First-principles data

Q: What does r2SCAN+U give for Mg2SnVO6 (P1)?
A: The computed bandgap is 1.1 eV.

Task: estimate the r2SCAN result for Co$_{4}$In intermetallic (I4/m, no. 87).
Answer: local magnetic moment on Co 1.80 μ_B and local magnetic moment on In -0.04 μ_B

Q: What does r2SCAN give for lanthanum platinum silicide (La$_{2}$Pt$_{6}$Si) (C2/m, no. 12)?
A: The La 5d partial density of states at the Fermi level per eV per La atom is 0.32, the La 4f partial density of states at the Fermi level per eV per La atom is 0.044, the Pt 5d partial density of states at the Fermi level per eV per Pt atom is 0.21 and the Si 3p partial density of states at the Fermi level per eV per Si atom is 0.36.

Task: estimate the r2SCAN+rVV10 shifted to the HSE06 gap result for C$_{10}$H$_{12}$CoN$_{6}$O$_{6}$ (C2/c, no. 15).
Answer: static refractive index n(0) 1.79, ion-clamped dielectric constant 3.19, optical constant n at 589 nm 1.85, birefringence Δn at long wavelengths 0.213, Δn at 589 nm 0.262 and Abbe no. 14

Task: estimate the r2SCAN result for strontium zinc germanide (Sr$_{2}$ZnGe$_{3}$) (P6$_{3}$/mmc, no. 194).
Answer: cell volume per atom 25 Å³ per atom

Q: What does r2SCAN give for magnesium platinum silicide (Mg$_{2}$Pt$_{5}$Si) (Pbam, no. 55)?
A: The reflectance at 450 nm is 59 %, the reflectance at 550 nm is 63 %, the reflectance at 633 nm is 67 % and the reflectance at 650 nm is 67 %.

Task: estimate the r2SCAN result for SrPd$_{9}$Al$_{2}$ intermetallic (I4$_{1}$/amd, no. 141).
Answer: real part of the dielectric constant at a wavelength of 633 nm -1.6 and ε$_{2}$ at 633 nm 19

Task: estimate the r2SCAN result for Ta6Mo (I4/mmm).
Answer: ε$_{2}$^inter(3 eV) 17 and ε$_{2}$^inter(5 eV) 16

Q: What does r2SCAN give for Y$_{2}$Pd$_{3}$ZnGa$_{4}$ intermetallic (P-4m2, no. 115)?
A: The bulk modulus B is 111 GPa.

Q: What does HSE06 give for SrBiFeTiO$_{6}$ (R3, no. 146)?
A: The maximum absolute local magnetic moment on Fe (atomic-sphere integration) is 4.01 μ_B and the maximum absolute local magnetic moment on O (atomic-sphere integration) is 0.11 μ_B.

Q: What does r2SCAN give for CaZnOSe (Cmc21)?
A: The hydrostatic pressure coefficient of the energy gap is 61.6 meV/GPa, the computed bandgap volume deformation potential α$_{V}$ is -4.26 eV, the computed volume deformation potential of the minimum direct band gap is -4.26 eV and the bulk modulus under hydrostatic loading is 69.2 GPa.

Task: estimate the r2SCAN+rVV10 result for CaAtCl (C2/m, no. 12).
Answer: m*$_{DOS}$,h 3.1 m_0, effective density of states at the valence band edge at 300 K 1.4e+20 per cm³ and energy spacing of the two uppermost valence bands 0.17 eV